Calculated properties

1. thermal ALD of Rh films on a Rh(111) substrate by alternating pulses of (EtCp)Rh(CHD) and H2, doses: 10 Pa for 2 s then 100 Pa for 10 s, with 5 s purges, chd: 1,3-cyclohexadiene: a mean-field microkinetic model on optB88-vdW//rev-vdW-DF2 (worse than guessing on published processes) (remark: this model missed its lab check; the model has no sink for the precursor's carbon, so any that stays limits growth; no growth of Rh; that may be false, as this functional puts deposition too far uphill) net Rh growth per cycle (100 °C) 0.00 atoms/nm²
2. N on O's site in amorphous In-Zn oxide (In:Zn = 5:1), charge 0, with N bonded to Zn at 2.03 Å, In at 2.18 Å, In at 2.26 Å, In at 2.33 Å: r2SCAN meta-GGA (remark: a learned potential made the glass) Bader charge of that N -1.24 e
3. Si(NH2)3–NHSi(CH3)3 + H3O⁺(aq) (Si–N acid hydrolysis, SiCN cluster model), 3 additional explicit water molecules, 1 M etchant, associative mechanism: ωB97M-V/SMD//B3LYP-D4 (remark: this method missed its lab check; probably overstates the barrier, as another protonated group would leave first; ωB97M-V's Si-N barriers are far below those from measured etch rates) Gibbs energy barrier at 25 °C (largest rise from the reactants or any minimum reached first) 57.3 kJ/mol, log10 of the Eyring rate per bond in s⁻¹ (25 °C, 1 mol/L of etchant) 2.8
4. bixbyite In2O3 (Ia-3), V_In–F_O complex, charge -1, spin 1/2, on the In site with 6 O at a mean 2.19 Å, about C1 symmetry, nucleus: In with 6 O at 2.13 to 2.26 Å, 4.76 Å from the atom with the most spin: HSE06 hybrid DFT (remark: this charge is never the stable one; the isotropic part lacks core polarization) principal ¹¹⁵In hyperfine value (smallest in size) -22.1 MHz, principal ¹¹⁵In hyperfine value (middle in size) -26.5 MHz, principal ¹¹⁵In hyperfine value (largest in size) -26.7 MHz